Simulation summary

[RPBE//rev-vdW-DF2] SiH2I2_ads → SiHI2_ads + H_ads on silicon-terminated NbSi2(10-12) (remark: an adsorbate has partly split; it probably has a faster way to split; no saddle, as the path falls straight to the products; further bonds break past the saddle): E_max(proposed path) − E(adsorbed reactant) = 0.23 eV